DFT results

Crystal & Case & Functional & Remark & Activation barrier (from the adsorbed state) [eV] & Transition-state energy (relative to the separated reactants) [eV] & Reverse barrier (from the adsorbed products) [eV] & Overall barrier (largest rise from any state to a later one, desorption included) [eV] \\
\hline
α-cristobalite SiO2(101) with 4.9 single silanols per nm² & reaction O-Sb(OEt)2* + H2S → O-Sb(OEt)(SH)* + EtOH (co-reactant's ligand exchange; following O-H* + Sb(OEt)3 → O-Sb(OEt)2* + EtOH; the grafted Sb is bonded to one O of the surface), 1.63 nm² cell & r²SCAN+rVV10 & this method missed its lab check on barriers & 0.39 & -0.05 & 0.05 & 0.47 \\